Simulation summary

B3LYP-D4/C-PCM with 12 explicit outer waters predicts that aqueous [Zn(C2H8N2)(OH)(H2O)3]⁺ (octahedral, singlet, ligand bound by 2 amine N; ligand, in any protonation state: ethylenediamine) has an avg. d(Zn–N_amine) of 2.163 Å, a d_avg(Zn–OH) of 2.013 Å, a mean Zn–O(water) bond distance of 2.255 Å, a number of solute–outer water hydrogen bonds with the solute as donor of 7 and a number of hydrogen bonds accepted from outer-sphere water molecules of 4.